DFT results

HfRuSi₂Ti in I4̄m2, #119; PBEsol+DMFT; maximum long-time d-shell magnetic moment in the paramagnetic phase 0.137 μ_B; maximum equal-time d-shell moment 1.598 μ_B; effective mass enhancement 1.113
H₆PdPt in R3̄, #148; PBEsol+DMFT; maximum long-time d-shell magnetic moment in the paramagnetic phase 0.024 μ_B; maximum equal-time d-shell moment 0.812 μ_B; effective mass enhancement 1.022
HfNiPdPt in Pmmm, #47, on the lattice of HfRhPtPd; PBEsol+DMFT; maximum long-time d-shell magnetic moment in the paramagnetic phase 0.025 μ_B; maximum equal-time d-shell moment 1.007 μ_B; effective mass enhancement 1.134
BGeMo₂ in P6₃/mmc, #194; PBEsol+DMFT; maximum long-time d-shell magnetic moment in the paramagnetic phase 0.000 μ_B; maximum equal-time d-shell moment 1.720 μ_B; effective mass enhancement 1.087